Calculations on the (100) surface of Ga2Al3P3As2 (space group Imm2) (7.9 Å film) with PW91 yield an electron affinity (EA) of 4.16 eV.
With PBE+D3(BJ), we obtain for the point defect Si_Ga (site 3 of 3) in monoclinic Ga3 In1 Se4 (space group No. 8) (8.33% Si) a unit-cell edge length a of 16.17 Å, a lattice parameter b of 3.840 Å, a c of 6.675 Å, a ⟨d⟩ from the doped site to its 4 NNs of 2.428 Å and a per-atom volume change ΔV/V0 of -0.265 %.